{"formula": "amorphous In-Ga-Zn oxide (In:Ga:Zn = 1:3:6)", "case": "O atom (bonded to 1 Ga and 2 Zn; 2.95 Å from the defect) at an O vacancy (charge 0; the missing O was bonded to 1 Ga and 3 Zn; nearest metals Ga at 1.6 Å, Zn at 1.6 Å, Zn at 1.9 Å, Zn at 2.5 Å and Zn at 3.3 Å)", "xc": "LAK on r²SCAN geometries", "remark": "such values missed their lab check; a learned potential made the glass", "quadrupole coupling C_Q of ¹⁷O [MHz]": 3.63}
{"formula": "amorphous In-Ga oxide (In:Ga = 3:1)", "case": "O atom (bonded to 3 In and 1 Ga at 1.89 to 2.27 Å), defect-free, quenched sample 1", "xc": "r²SCAN with semicore states", "remark": "such values missed their lab check; a learned potential made the glass", "quadrupole coupling C_Q of ¹⁷O [MHz]": 2.91}
{"formula": "a-InGaO (In:Ga = 2:1)", "case": "O atom (bonded to 2 In and 1 Ga; 3.17 Å from the defect) at an O vacancy holding one H (charge +1; as H on metal; the missing O was bonded to 2 In and 1 Ga; nearest metals Ga at 1.9 Å, In at 2.0 Å, In at 2.1 Å, Ga at 3.4 Å and In at 3.6 Å)", "xc": "r2SCAN", "remark": "such values missed their lab check; a learned potential made the glass", "quadrupole coupling C_Q of ¹⁷O [MHz]": 4.02, "field-gradient asymmetry η": 0.26}
{"formula": "non-crystalline In–Ga–Zn oxide with [In]:[Ga]:[Zn] = 2:1:2", "case": "O atom (bonded to 2 In, 1 Ga and 1 Zn; 3.23 Å from the defect) at interstitial H (charge +1; as a hydroxyl; nearest metals In at 2.5 Å, Zn at 2.7 Å, In at 2.8 Å, Ga at 2.9 Å and In at 3.1 Å)", "xc": "r2SCAN", "remark": "such values missed their lab check; a learned potential made the glass", "quadrupole coupling C_Q of ¹⁷O [MHz]": -2.17, "field-gradient asymmetry η": 0.19}
{"formula": "amorphous InGaZnO4", "case": "O atom (bonded to 2 In, 1 Ga and 1 Zn; 4.00 Å from the defect) at interstitial H (charge -1; as H on metal; nearest metals Zn at 1.7 Å, In at 1.8 Å, Ga at 2.9 Å, Zn at 3.0 Å and In at 3.2 Å)", "xc": "HSE06 on r²SCAN geometries", "remark": "such values missed their lab check; a learned potential made the glass; usually not the lowest form at this charge; includes a lasting rearrangement of the glass", "quadrupole coupling C_Q of ¹⁷O [MHz]": 1.49}
{"formula": "amorphous In-Ga-Zn oxide (In:Ga:Zn = 5:1:3)", "case": "O atom (bonded to 1 In and 2 Ga; 2.98 Å from the defect) at an O vacancy holding one H (charge +1; as H on metal; the missing O was bonded to 2 In, 1 Ga and 1 Zn; nearest metals In at 2.0 Å, In at 2.2 Å, Zn at 2.5 Å, Ga at 2.8 Å and Zn at 3.6 Å)", "xc": "r2SCAN", "remark": "such values missed their lab check; a learned potential made the glass; the structure isn't a minimum in HSE06", "quadrupole coupling C_Q of ¹⁷O [MHz]": 5.16, "field-gradient asymmetry η": 0.22}
{"formula": "non-crystalline In–Ga–Zn oxide with [In]:[Ga]:[Zn] = 2:1:1", "case": "O atom (bonded to 1 In and 2 Ga at 1.89 to 2.09 Å), defect-free, quenched sample 3", "xc": "HSE06 on r²SCAN geometries", "remark": "such values missed their lab check; a learned potential made the glass", "quadrupole coupling C_Q of ¹⁷O [MHz]": 4.55}
{"formula": "non-crystalline In–Ga–Zn oxide with [In]:[Ga]:[Zn] = 2:1:3", "case": "O atom (bonded to 3 In; to 3 In and 1 Zn without the defect; 2.41 Å from the defect) at an O vacancy holding one H (charge -1; as H on metal; the missing O was bonded to 1 In, 2 Ga and 1 Zn; nearest metals Ga at 1.3 Å, In at 1.7 Å, Zn at 2.7 Å, Ga at 3.1 Å and Zn at 3.3 Å)", "xc": "HSE06 on r²SCAN geometries", "remark": "such values missed their lab check; a learned potential made the glass; metals trap two of the electrons, and in HSE06 such forms are almost never as stable as charge +1; the sign means little, as η is near 1", "quadrupole coupling C_Q of ¹⁷O [MHz]": 4.19}
{"formula": "a-InZnO (In:Zn = 1:1)", "case": "O atom (bonded to 2 In and 1 Zn; 3.07 Å from the defect) at an O vacancy (charge +2; the missing O was bonded to 4 In; nearest metals In at 1.8 Å, In at 2.3 Å, In at 2.7 Å, In at 2.7 Å and In at 3.4 Å)", "xc": "LAK on r²SCAN geometries", "remark": "such values missed their lab check; a learned potential made the glass; the structure isn't a minimum in HSE06; includes a lasting rearrangement of the glass", "quadrupole coupling C_Q of ¹⁷O [MHz]": 5.46}
{"formula": "amorphous In-Zn oxide (In:Zn = 1:3)", "case": "O atom (bonded to 2 In and 2 Zn; 2.51 Å from the defect) at interstitial H (charge -1; as a hydroxyl; nearest metals Zn at 2.0 Å, Zn at 2.2 Å, Zn at 2.6 Å, In at 2.6 Å and Zn at 2.7 Å)", "xc": "r2SCAN", "remark": "such values missed their lab check; a learned potential made the glass; it may ionize in a larger cell; metals trap two of the electrons, and in HSE06 such forms are almost never as stable as charge +1", "quadrupole coupling C_Q of ¹⁷O [MHz]": 1.70, "field-gradient asymmetry η": 0.79}
{"formula": "amorphous In-Ga-Zn oxide (In:Ga:Zn = 1:2:1)", "case": "O atom (neighbours Ga at 1.84 Å (which has 5 O), Zn at 1.96 Å (4 O), In at 2.10 Å (5 O); 2.51 Å from the defect) at an O vacancy holding one H (charge -1; as H on metal; the missing O was bonded to 3 Ga; nearest metals In at 1.6 Å, Zn at 1.7 Å, In at 2.6 Å, Ga at 2.7 Å and Zn at 3.9 Å)", "xc": "LAK on r²SCAN geometries", "remark": "such values missed their lab check; a learned potential made the glass; metals trap two of the electrons, and in HSE06 such forms are almost never as stable as charge +1; the sign means little, as η is near 1", "quadrupole coupling C_Q of ¹⁷O [MHz]": 2.77, "field-gradient asymmetry η": 0.86}
{"formula": "non-crystalline In–Ga–Zn oxide with [In]:[Ga]:[Zn] = 1:3:2", "case": "O atom (bonded to 1 In, 1 Ga and 2 Zn at 1.88 to 2.28 Å), defect-free, quenched sample 5", "xc": "HSE06 on r²SCAN geometries", "remark": "such values missed their lab check; a learned potential made the glass", "quadrupole coupling C_Q of ¹⁷O [MHz]": -1.75}
{"formula": "non-crystalline In–Ga–Zn oxide with [In]:[Ga]:[Zn] = 5:1:6", "case": "O atom (bonded to 3 Zn at 1.90 to 1.98 Å), defect-free, quenched sample 3", "xc": "r²SCAN with semicore states", "remark": "such values missed their lab check; a learned potential made the glass", "quadrupole coupling C_Q of ¹⁷O [MHz]": 2.54}
{"formula": "a-GaZnO (Ga:Zn = 5:1)", "case": "O atom (bonded to 3 Ga; 3.75 Å from the defect) at interstitial H (charge -1; as a hydroxyl; nearest metals Ga at 2.3 Å, Zn at 2.4 Å, Ga at 2.5 Å, Ga at 2.6 Å and Ga at 2.7 Å)", "xc": "LAK on r²SCAN geometries", "remark": "such values missed their lab check; a learned potential made the glass; metals trap two of the electrons, and in HSE06 such forms are almost never as stable as charge +1; includes a lasting rearrangement of the glass", "quadrupole coupling C_Q of ¹⁷O [MHz]": 6.04}
{"formula": "non-crystalline In–Ga–Zn oxide with [In]:[Ga]:[Zn] = 1:4:1", "case": "O atom (bonded to 2 In and 1 Ga; 3.24 Å from the defect) at an O vacancy (charge +2; the missing O was bonded to 1 In and 2 Ga; nearest metals Ga at 2.6 Å, In at 2.7 Å, Ga at 3.1 Å, Ga at 3.3 Å and Zn at 3.4 Å)", "xc": "LAK on r²SCAN geometries", "remark": "such values missed their lab check; a learned potential made the glass; includes a lasting rearrangement of the glass", "quadrupole coupling C_Q of ¹⁷O [MHz]": 5.44}
{"formula": "non-crystalline In–Ga–Zn oxide with [In]:[Ga]:[Zn] = 2:3:1", "case": "O atom (of a hydroxyl; neighbours Ga at 2.01 Å (which has 5 O), Zn at 2.05 Å (5 O), Ga at 2.14 Å (5 O); H at 1.000 Å; 1.0 Å from the defect) at interstitial H (charge -1; as a hydroxyl; nearest metals Zn at 2.5 Å, Ga at 2.5 Å, Ga at 2.6 Å, Ga at 2.8 Å and Ga at 3.2 Å)", "xc": "r2SCAN", "remark": "such values missed their lab check; a learned potential made the glass; metals trap two of the electrons, and in HSE06 such forms are almost never as stable as charge +1", "quadrupole coupling C_Q of ¹⁷O [MHz]": -4.79, "field-gradient asymmetry η": 0.65}
{"formula": "non-crystalline In–Ga–Zn oxide with [In]:[Ga]:[Zn] = 10:1:1", "case": "O atom (bonded to 3 In and 1 Zn at 2.11 to 2.26 Å), defect-free, quenched sample 3", "xc": "r²SCAN with semicore states", "remark": "such values missed their lab check; a learned potential made the glass; the sign means little, as η is near 1", "quadrupole coupling C_Q of ¹⁷O [MHz]": 2.71}
{"formula": "a-InGaO (In:Ga = 1:5)", "case": "O atom (bonded to 3 Ga; 3.00 Å from the defect) at interstitial H (charge -1; as a hydroxyl; nearest metals Ga at 2.4 Å, Ga at 2.7 Å, In at 2.7 Å, Ga at 2.9 Å and Ga at 3.6 Å)", "xc": "r2SCAN", "remark": "such values missed their lab check; a learned potential made the glass; metals trap two of the electrons, and in HSE06 such forms are almost never as stable as charge +1; includes a lasting rearrangement of the glass", "quadrupole coupling C_Q of ¹⁷O [MHz]": 5.38, "field-gradient asymmetry η": 0.62}
{"formula": "amorphous In-Ga oxide (In:Ga = 1:2)", "case": "O atom (bonded to 1 In and 2 Ga; 2.91 Å from the defect) at an O vacancy holding one H (charge +1; as H on metal; the missing O was bonded to 4 Ga; nearest metals Ga at 1.8 Å, Ga at 2.0 Å, Ga at 2.2 Å, Ga at 2.2 Å and Ga at 3.3 Å)", "xc": "LAK on r²SCAN geometries", "remark": "such values missed their lab check; a learned potential made the glass", "quadrupole coupling C_Q of ¹⁷O [MHz]": 5.06}
{"formula": "non-crystalline In–Ga–Zn oxide with [In]:[Ga]:[Zn] = 3:1:2", "case": "O atom (bonded to 2 In and 1 Ga at 1.86 to 2.14 Å), defect-free, quenched sample 5", "xc": "LAK on r²SCAN geometries", "remark": "such values missed their lab check; a learned potential made the glass", "quadrupole coupling C_Q of ¹⁷O [MHz]": 5.14}
{"formula": "non-crystalline In–Ga–Zn oxide with [In]:[Ga]:[Zn] = 3:1:1", "case": "O atom (bonded to 3 In at 2.11 to 2.17 Å), defect-free, quenched sample 1", "xc": "r2SCAN", "remark": "such values missed their lab check; a learned potential made the glass", "quadrupole coupling C_Q of ¹⁷O [MHz]": 3.85, "field-gradient asymmetry η": 0.28}
{"formula": "non-crystalline In–Ga–Zn oxide with [In]:[Ga]:[Zn] = 1:1:4", "case": "O atom (bonded to 1 Ga and 2 Zn at 1.85 to 1.98 Å), defect-free, quenched sample 3", "xc": "r²SCAN with semicore states", "remark": "such values missed their lab check; a learned potential made the glass; the sign means little, as η is near 1", "quadrupole coupling C_Q of ¹⁷O [MHz]": 3.52}
{"formula": "amorphous In-Ga-Zn oxide (In:Ga:Zn = 1:1:2)", "case": "O atom (bonded to 1 In, 1 Ga and 1 Zn at 1.79 to 2.13 Å), defect-free, quenched sample 2", "xc": "LAK on r²SCAN geometries", "remark": "such values missed their lab check; a learned potential made the glass", "quadrupole coupling C_Q of ¹⁷O [MHz]": 5.26}
{"formula": "non-crystalline In–Ga–Zn oxide with [In]:[Ga]:[Zn] = 4:1:1", "case": "O atom (bonded to 2 In and 1 Zn; 3.92 Å from the defect) at interstitial H (charge -1; as H on metal; nearest metals In at 1.9 Å, Zn at 2.0 Å, In at 2.0 Å, Ga at 3.2 Å and In at 3.5 Å)", "xc": "r2SCAN", "remark": "such values missed their lab check; a learned potential made the glass; usually not the lowest form at this charge", "quadrupole coupling C_Q of ¹⁷O [MHz]": 5.16, "field-gradient asymmetry η": 0.15}